Computed values

Crystal  Case  Functional  Result
pre-reactive complex for the silylation reaction AlCl₃ + SiH₂Cl₂ → Al(SiHCl₂)Cl₂ + HCl in the gas phase  2S+1 = 1  ωB97X-D3(BJ)  entropy at 298 K and 1 bar relative to the separated reactants -147.2 J/(mol K); Al-Cl distance (additional bond between the two reactants) 2.42 Å; Al-Cl Mayer bond order (additional bond between the two reactants) 0.47; total Hirshfeld charge on the first reactant's atoms -0.24 e
intermediate of the gas-phase ligand exchange MoH2Cp2 + Al(CH3)3 → MoH2(CH3)Cp + Al(CH3)2Cp  singlet, with both the old and the new bonds  ωB97X-D3(BJ)  entropy at 298 K and 1 bar relative to the separated reactants -173.5 J/(mol K); Mo-Al distance (additional bond between the two reactants) 2.92 Å; Mo-Al Mayer bond order (additional bond between the two reactants) 0.20; total Hirshfeld charge on the first reactant's atoms 0.14 e
reactant complex of the gas-phase protolysis SiH3N(CH3)2 + HCOOH → SiH2(N(CH3)2)(OCHO) + H2  singlet  ωB97X-D3(BJ)  entropy at 298 K and 1 bar relative to the separated reactants -158.2 J/(mol K); N-H distance (additional bond between the two reactants) 1.70 Å; N-H Mayer bond order (additional bond between the two reactants) 0.12; total Hirshfeld charge on the first reactant's atoms 0.11 e
reactant adduct in the vapor-phase ligand-exchange step MoO$_{2}$F$_{2}$ + Zn(C$_{2}$H$_{5}$)$_{2}$ → MoO$_{2}$(C$_{2}$H$_{5}$)F + Zn(C$_{2}$H$_{5}$)F  singlet  ωB97X-D3(BJ)  entropy at 298 K and 1 bar relative to the separated reactants -165.5 J/(mol K); total Hirshfeld charge on the first reactant's atoms 0.01 e
prereaction complex for gas-phase formation of BCl$_{2}$OCH(CH$_{3}$)$_{2}$ and HCl from BCl$_{3}$ and CH$_{3}$CH(CH$_{3}$)OH by protonolysis  singlet  ωB97X-D3(BJ)  entropy at 298 K and 1 bar relative to the separated reactants -170.2 J/(mol K); total Hirshfeld charge on the first reactant's atoms -0.38 e
intermediate in the gas-phase exchange of ligands between WOF$_{4}$ and BH$_{3}$ to give WH(O)F$_{3}$ and BH$_{2}$F  singlet, with both the old and the new bonds  ωB97X-D3(BJ) (ωB97X-V for some structures)  entropy at 298 K and 1 bar relative to the separated reactants -142.1 J/(mol K)
product complex of the gas-phase protolysis Hf(N(CH3)2)4 + HCl → Hf(N(CH3)2)3Cl + HN(CH3)2  singlet  ωB97X-D3(BJ)  entropy at 298 K and 1 bar relative to the separated reactants -158.1 J/(mol K); total Hirshfeld charge on the first reactant's atoms 0.17 e
prereaction complex for the addition MoOF$_{4}$(g) + N$_{2}$H$_{4}$(g) → Mo(NH$_{2}$NH)(OH)F$_{4}$(g)  singlet  ωB97X-D3(BJ)  entropy at 298 K and 1 bar relative to the separated reactants -151.6 J/(mol K); total Hirshfeld charge on the first reactant's atoms -0.28 e